barite-type PbSO4; DFT (PBE); electronic contribution to the dielectric constant 3.63